According to r2SCAN, HoY$_{7}$O$_{12}$ [I2$_{1}$2$_{1}$2$_{1}$, orthorhombic] has a mass density of 5.46 g cm⁻³ and a ΔE vs. competing phases of 0 meV/atom.
According to r2SCAN+rVV10, SrPt$_{2}$Cd$_{4}$ [P4$_{2}$/mnm, tetragonal] has a net spin moment of 0.0 μ_B/atom.